{"formula": "xenotime-type GdAsO4", "xc": "HSE06", "remark": "doubtful: it includes the strain energy of another functional's geometry", "enthalpy of formation [eV atom⁻¹]": -2.46}
{"formula": "ScIr3B2", "sg": "P6/mmm, #191", "xc": "PBEsol", "average volume per atom [Å³/atom]": 12.8}
{"formula": "Ag2SnP2", "sg": "P-3m1", "xc": "MS2", "average DOS within approximately ±0.4 eV of the Fermi level [states/eV per atom]": 0.375}
{"formula": "ω-Ti", "xc": "r²SCAN", "average DOS within approximately ±0.4 eV of the Fermi level [states/eV per atom]": 1.022}